crystal; symmetry; case; functional; predicted Ce³⁺ 5d level position below the host CBM [eV]
Sr2Si5N8; Pmn21; -; r2SCAN+U, at the ground state's structure; 1.40
Li2CaAl2O2N2; P42/m; -; r2SCAN+U, at the ground state's structure; 1.36
BaLuGaO4; Pnma; -; r2SCAN+U, at the ground state's structure; -0.09
Gd4LuSc3O12; P-1; site: Gd1; PBEsol, at the ground state's structure; 0.79